NaBaScWO6 in F-43m was studied in MACE-MPA-0 (machine-learned potential), where its bulk modulus equals 140 GPa.